Calculated properties

At the PBEsol level, ordered ZnSe₀.₁₂₅Te₀.₈₇₅ [Pmm2, orthorhombic] (remark: doubtful) shows a static dielectric constant κ of 11.5.
At the LDA level, GeAs₄S₇ [P3̄m1, trigonal] (same cell size and shape as GeSb₄S₇) (remark: doubtful: the gap is so narrow that the bands may be crossed or inverted) shows a calculated lowest direct bandgap of 0.494 eV.
According to PBEsol, Pd₂MgCaSi₂ [P3̄m1, trigonal] (uniaxial strain ∥ [112̄0]: +0.5%) has a volume per atom of 17.9 A^3/atom.
According to PET-OMat-S+D3(BJ) (machine-learned potential), ZnO2 [Pa-3] (+3% uniaxial strain along [110], other dimensions held) has a strain energy per atom of 5.817 meV per atom and a stress along the uniaxial loading direction (positive for tension) of 6.134 GPa.
According to PBEsol, NbBi₂KS₆ [C2/m, monoclinic] has a calculated density of 4.854 g/cm^3, a ⟨d_NN⟩ of 2.534 angstrom, a lattice parameter a of 15.22 angstrom, a length of lattice vector b of 6.688 angstrom, a c of 10.52 angstrom and a cell angle beta (conventional cell) of 108.4 °.
At the PBEsol level, CuUP₂ [P4/nmm, tetragonal] (remark: without LO-TO splitting) shows a highest phonon wavenumber at q = 0 (without LO–TO splitting) of 350 cm^-1.
According to LDA+U, AlCr₂ScO₆ [R3, rhombohedral] (uniaxial strain ∥ [0001]: +1.6%) has a largest local magnetic moment (spin contribution) of 2.592 Bohr magnetons, a strain energy per atom of 1.894 meV per atom and a stress along the uniaxial loading direction (positive for tension) of 4.019 GPa.
According to evGW0@PBEsol, ScGe₂SbTe₅ [P3m1, trigonal] ((0001) biaxial strain, ε_∥ = +2%, ε_⊥ = 0) has a calculated band-gap energy of 0.73 eV.